Simulation summary

* BaSrZr2O6 [Imm2]: GGA-PBEsol (remark: doubtful) hole conductivity effective mass (directional harmonic mean) 2.436 m_e